{"compound": "Zr2TiN", "space_group": "Immm", "method": "DFT (r2SCAN)", "lattice parameter a [angstrom]": 3.327, "b-axis length [angstrom]": 4.083, "length of lattice vector c [angstrom]": 9.967}
{"compound": "ScTiNi₄Al₂", "space_group": "P4/mmm, tetragonal", "system": "point defect W_Ti, 1 in 4", "method": "DFT (r2SCAN)", "lattice parameter a [angstrom]": 4.190, "length of lattice vector c [angstrom]": 5.954, "average distance from the impurity site to the 8 nearest atoms [angstrom]": 2.494, "ΔV_atom/V_atom [%]": 0.260}
{"compound": "Ca₅Ag₂Cd", "space_group": "Fmmm, orthorhombic", "system": "point defect Hg_Ag, 1 in 8", "method": "DFT (r2SCAN)", "lattice parameter a [angstrom]": 11.47, "b-axis length [angstrom]": 11.46, "length of lattice vector c [angstrom]": 14.87, "average distance from the impurity site to the 9 nearest atoms [angstrom]": 3.181, "ΔV_atom/V_atom [%]": 0.442}
{"compound": "Ba₃Pt₄Zn₇", "space_group": "P-1, triclinic", "method": "DFT (r2SCAN)", "lattice parameter a [angstrom]": 4.441, "b-axis length [angstrom]": 8.615, "length of lattice vector c [angstrom]": 8.750}
{"compound": "CaAgGe₂", "space_group": "Pnma, orthorhombic", "system": "point defect Hf_Ca, 1 in 8", "method": "DFT (r2SCAN)", "lattice parameter a [angstrom]": 6.891, "b-axis length [angstrom]": 4.345, "length of lattice vector c [angstrom]": 11.11, "average distance from the impurity site to the 14 nearest atoms [angstrom]": 3.256, "ΔV_atom/V_atom [%]": -2.623}
{"compound": "Mg₄Pb₄S₇Se", "space_group": "C2/m, monoclinic", "system": "point defect Ag_Mg (next to 5 S and 1 Se), 1 in 8", "method": "DFT (r2SCAN)", "lattice parameter a [angstrom]": 26.49, "b-axis length [angstrom]": 3.967, "length of lattice vector c [angstrom]": 6.854, "average distance from the impurity site to the 6 nearest atoms [angstrom]": 2.782, "ΔV_atom/V_atom [%]": 0.024}
{"compound": "MgMnCo₃O₈", "space_group": "C2, monoclinic", "method": "DFT-PBEsol", "lattice parameter a [angstrom]": 9.617, "b-axis length [angstrom]": 5.559, "length of lattice vector c [angstrom]": 6.838}
{"compound": "211 MAX phase V₂AlC", "measured": "a = 2.916, c = 13.13 Å", "method": "DFT-PBEsol", "lattice parameter a [angstrom]": 2.878, "length of lattice vector c [angstrom]": 13.02}